{"formula": "triclinic ZnNi9O10", "sg": "P-1", "xc": "Boltzmann equation in the hybrid HSE06", "mean ratio of phonon linewidth to phonon frequency at 300 K from the Boltzmann equation with HSE06 force constants [%]": 2.00}
{"formula": "monoclinic ScV2O6", "sg": "P21", "case": "temperature: 300", "xc": "Boltzmann equation in the hybrid HSE06", "mean ratio of phonon linewidth to phonon frequency at 300 K from the Boltzmann equation with HSE06 force constants [%]": 3.86, "relative coherence contribution to the lattice thermal conductivity at 300 K (BTE, HSE06) [%]": 27.70}